Calculated properties

ωB97M-V/SMD//B3LYP-D4 run on intermediate in the aqueous cleavage of the Ge-O bond of GeH(GeH3)2-OH (a cluster model of germanium) by acid hydrolysis with H3O⁺, 3 further explicit waters, etchant at 1 mol/L, associative path; at this point: adduct finished: WBI(Ge–O_leaving) = 0.48, intrinsic atomic orbital (IAO) charge on the Ge center = 0.51 e, IAO charge on the leaving O = -0.69 e
PBE0-D3(BJ) on r2SCAN+rVV10 geometries run on hydrogenated amorphous silicon-carbon alloy (a-SiC:H) with 42 at.% H (model composition Si40C44H60), reaction Si-H + HBr → Si-Br + H2 of one molecule with one Si-H bond, at one 1.49 Å bond picked as typical, with the attacked Si bonded to 2 H and 2 C, and the leaving H to 1 Si (remark: barely checked against measurements; the glass is a bond-switching model; probably about 0.2 eV too low, to judge by coupled cluster on molecules) finished: energy of the transition state with respect to the separated reactants (free molecule and glass) = 1.36 eV, barrier to reaction from the molecule's energetically most favourable state beside the bond = 1.10 eV
DD-r2SCAN run on α-quartz silicon(IV) oxide (P3_221, trigonal), Cu_i–Zr_Si, in its lowest form at each charge (remark: not checked against measurements) finished: double donor level (+2/+1) above Ev = 3.68 eV, pressure coefficient of the (+2/+1) transition level relative to the valence band maximum = 88 meV/GPa, pressure dependence of the (+2/+1) level depth below EC, d(EC − ET)/dP = 41 meV/GPa
PBE0-D3(BJ) on r2SCAN+rVV10 geometries run on ZrSiO4 glass, one Ne atom, at one cell's bottleneck, in a ring of 5 Zr and 5 O atoms, centred 1.6 Å from the nearest atom of the undisturbed glass, closest contact Ne to O 2.31 Å (remark: not checked against measurements; a learned potential made the glass; bonds of the glass change) finished: percolation barrier for permeation through the glass, measured from the free gas = 1.02 eV, diffusion activation energy ED (maximum along the most favourable pathway through the glass, measured from the most stable site) = 1.09 eV
RPBE run on Sn on the Ru site at the Σ3 (112)[1-10] symmetric tilt grain boundary of CsCl-type RuAl, 1.15 solute atoms per nm² (remark: not checked against measurements) finished: energy of segregation from the same kind of site in bulk RuAl to the most stable site (negative if bound) = -0.52 eV
r2SCAN with HSE06 band edges run on calcium difluoride (CaF2) (Fm-3m, cubic), point defect Pt_i (remark: a lower state may be missing; the guest may have taken a host atom's site; a further charge may be stable; the carriers may be the host's own; a charge may not be stable) finished: maximum stable charge state, q_max = 4 e
PBEsol at r2SCAN's lattice run on A-type lanthanum sesquioxide, Zr_La–Si_La, charge +2, C1 but nearly Cs symmetry, local vibrational mode: the 3rd highest of 4 found about its light atoms, mainly a stretch of O-Si (remark: its lab check passed, but had no case like this) finished: harmonic vibrational frequency = 792 cm⁻¹
optB88-vdW on rev-vdW-DF2 geometries run on wurtzite ZnO, clean (10-10) surface, ordered monolayer of the phosphonic acid C10H6F17O3P (R-PO(OH)2 → RPO3H* + H*, R = 1H,1H,2H,2H-perfluorodecyl, H* on a surface anion), 2.98 molecules per nm², 1 per cell (remark: this kind of calculation missed its lab check; such changes were mostly too negative) finished: work function shift ΔΦ on coating (vacuum-level step, excluding band bending) = 1.17 eV
r2SCAN+rVV10 run on Rh_3/m-ZrO2(-111) (clean surface), lowest form found, unreacted with the surface (remark: this method missed its lab check; rests on an intact structure that is metastable against reacting with the surface) finished: energy released per atom when isolated adatoms aggregate into the cluster (positive if exothermic) = 0.79 eV, ΔE for detaching one adatom to infinite separation on the surface = 1.05 eV
binary-encounter-Bethe (BEB) theory on G0W0 levels//ωB97X-D3(BJ) run on gaseous SnCl(NH2)3, name: triamidochlorotin (remark: not checked against measurements) finished: peak position of the electron-impact ionization cross section = 72 eV
r2SCAN run on anatase titanium(IV) oxide, point defect Ni_Ti, net spin 1 μB at charge -1 and 2 μB at charge -2 (remark: the carrier changes its orbital on the way; the host also self-traps holes; such barriers missed their lab check, and real ones can be far lower) finished: Eb (Marcus), hole capture, q = -2 = 0.02 eV
DD-RSH-CAM run on orthorhombic YF3 (Pnma), interstitial P (remark: a lower state may be missing; the host's gap may be too wide; this method missed its lab check) finished: transition level (−1/−3) above Ev = 9.85 eV, transition level (−1/−3) below Ec = 3.66 eV
r2SCAN run on a-InGaZnO (In:Ga:Zn = 2:1:1), In atom (bonded to 5 O; to 6 O without the defect; 2.69 Å from the defect) at an O vacancy (charge +2; the missing O was bonded to 1 In, 2 Ga and 1 Zn; nearest metals Ga at 2.1 Å, Ga at 2.3 Å, In at 2.7 Å, Ga at 3.0 Å and Zn at 3.0 Å) (remark: not checked against measurements; a learned potential made the glass; includes a lasting rearrangement of the glass; without the cell's charged background, about 0.2 eV higher per unit of positive charge; with the core hole its sign may differ) finished: initial-state chemical shift of the In 1s binding energy from its mean in the defect-free film = 0.28 eV, change in the atom's initial-state In 1s binding energy on introducing the defect = 0.09 eV
PBEsol on r2SCAN geometries run on pentatitanium trisilicide (Ti5Si3) (P6_3/mcm, hexagonal), point defect Os_Si (remark: not checked against measurements) finished: Os impurity formation energy, referenced to bulk Os and bulk Si = 2.03 eV
harmonic transition-state theory on r2SCAN+rVV10//rev-vdW-DF2 run on reaction Rh(C2H4)2(Cp)* → Rh(C2H4)2* + (Cp)* on Rh(211) precovered with 7.3 CO per nm², 1.78 nm² cell (remark: the same calculation in rev-vdW-DF2 missed its lab check on clean surfaces' barriers; only an estimate, as no saddle converged; the slab's lower magnetic state isn't used; may be too fast, as any rise to the separated fragments isn't counted) finished: log10(reaction probability per collision from the gas) at 300 °C, site blocking by the layer ignored = 0.0
optB88-vdW//rev-vdW-DF2 run on SiH2Cl2* → SiH2Cl* + Cl* on Co/Si-terminated CoSi(100) with 4.3 preadsorbed PF3 per nm², 1.17 nm² cell (remark: not checked against measurements) finished: surface reaction energy ΔE, each adsorbate in its own cell = -0.39 eV
PBEsol ΔSCF on HSE06 geometries run on GaN/SiO2 heterostructure formed on the polar surfaces of GaN, Si atom (bonded to 3 O at 1.60 to 1.97 Å and 1 Si at 2.39 Å; 0.9 Å from the defect's centre; 2.0 Å into the amorphous SiO2 from the interface at the N face (000-1) of GaN) at an O vacancy (charge 0; 2.7 Å into the amorphous SiO2 from the interface at the N face (000-1) of GaN) in a stack (remark: atoms' shifts narrowly missed their lab check; one small model of the interface; the frozen core made Si's shifts 12% too large in test molecules) finished: change in the same atom's Si 2p binding energy on introducing the defect = 0.03 eV, ΔEB^initial(Si 2p) vs. the same atom without the defect = 0.31 eV, final-state contribution to the Si 2p core-level shift relative to the same atom without the defect = -0.28 eV
HSE06 run on zinc-blende boron monophosphide, point defect Mn_i (remark: a lower state may be missing; this method missed its lab check on levels) finished: ZPL (h⁺ capture at q = 0) = 1.00 eV, E_rel (h⁺ capture at q = 0) = 0.07 eV, photoluminescence peak energy for radiative recombination of a valence-band hole with the defect in charge state 0 = 0.93 eV, emission FWHM at room temperature for hole capture in charge state 0 = 0.14 eV
LDA run on tetragonal (P42/nmc) Hf0.5Zr0.5O2 with N on 3.12% of the anion sites and compensating vacancies on 1.56% of the O sites, clamped to the polar phase's (001) plane at -2% biaxial strain, in its own lowest orientation, one quasi-random Hf16Zr16O61N2 cell (remark: not checked against measurements) finished: mean high-frequency relative permittivity = 5.54
r2SCAN with HSE06 band edges run on rhombohedral lanthanum aluminium oxide, point defect N_i (remark: a lower state may be missing; the guest may have taken a host atom's site; a further charge may be stable) finished: lowest thermodynamically stable charge state = -3 e
LC-ωPBE-D3(BJ)/SMD//B3LYP-D4 run on the aqueous oxidation of the In-As bond of In(OH)2(H2O)-AsH2 (a cluster model of InAs) by H2O2, 4 further explicit waters, etchant at 1 mol/L, multistep oxidation (remark: this method missed its lab check; the vibrations don't confirm a saddle; includes the metal's uptake of water; the metal may hold too few waters) finished: Gibbs free energy change from the isolated reactants to transition state 3 (indium–arsenic bond scission) at 25 °C = -274.4 kJ mol⁻¹
r2SCAN+rVV10 run on TiN(111) terminated by a full NH layer at the next N lattice sites, reaction N-H* + Ta(NMe2)5 → N-Ta(NMe2)4* + HNMe2 (first ligand exchange), 0.93 nm² cell finished: formed Ta-N bond length in the final state (FS) = 1.99 angstrom
transition-state theory with Eckart tunneling on ωB97M-V//ωB97X-D3(BJ) run on protolytic elimination of CH4 from Al(CH3)2Cl + PH3 to form Al(CH3)(PH2)Cl in the gas phase (remark: this method missed its lab check on rates) finished: log10 k at 100 °C (high-pressure limit, k in cm³ molecule⁻¹ s⁻¹) = -28.4, log10 k at 200 °C (high-pressure limit, k in cm³ molecule⁻¹ s⁻¹) = -25.3, log10 k at 300 °C (high-pressure limit, k in cm³ molecule⁻¹ s⁻¹) = -23.2, log10 k at 400 °C (high-pressure limit, k in cm³ molecule⁻¹ s⁻¹) = -21.7
r2SCAN run on amorphous InZnO_x (In/Zn = 5/1), O atom (bonded to 3 In and 1 Zn; 3.84 Å from the defect) at interstitial H (charge -1; as a hydroxyl; nearest metals Zn at 2.2 Å, In at 2.3 Å, In at 2.6 Å, In at 2.8 Å and In at 3.4 Å) (remark: such values missed their lab check; a learned potential made the glass; it may ionize in a larger cell; metals trap two of the electrons, and in HSE06 such forms are almost never as stable as charge +1) finished: oxygen-17 quadrupolar coupling C_Q = -2.76 MHz, EFG asymmetry parameter η = 0.23